DFT results

r2SCAN meta-GGA predicts that a dilute Si solute in Hf3AlN (Cmcm) (remark: it replaces Al) has a heat of solution at saturation of 0.17 eV and a change of volume of -4.1 Å³ per solute atom.

HSE06 hybrid DFT predicts that the (100) surface of Ba2CoWO6 (Fm-3m) (ending in half a plane of Ba over O, from the bulk band edges) has an ionization potential of 3.87 eV.

r2SCAN with HSE06 band edges predicts that substitutional Pt on the Si site in β-Si3N4 (at the defect's most favorable μ limit) has a formation energy with Fermi level in mid gap of 7.14 eV.

HSE06 hybrid DFT predicts that substitutional Mo on the Ta site in BaTa2O6 (No. 162) has a transition level above valence band (+1/0) of 2.90 eV, a transition level below conduction band (+1/0) of 3.03 eV, a transition level above valence band (0/-1) of 4.38 eV, a transition level below conduction band (0/-1) of 1.56 eV, a transition level above valence band (-1/-2) of 4.71 eV and a transition level below conduction band (-1/-2) of 1.22 eV.

r2SCAN+U predicts that Fe2B2O5 (No. 2) has a net magnetic moment of 0.00 μB per atom.

PBE0 gives substitutional O on the N site in BN (No. 216) a metastable transition level above valence band (+1/0) of 5.82 eV and a metastable transition level above valence band (0/-1) of 5.77 eV.

r2SCAN meta-GGA predicts that the (001) MgMnGe surface (No. 129) (outermost layer Mg, subsurface Ge) has a tensile surface stress averaged over directions of 1.0 N/m.

r2SCAN meta-GGA predicts that the (101) Be2SnGeP4 surface (No. 82) (outermost layer half a plane of P, subsurface Be) has a mean surface energy of 1.17 J/m², an empty surface states below conduction bottom of 0.25 eV and a mean tensile surface stress averaged over directions of 2.1 N/m.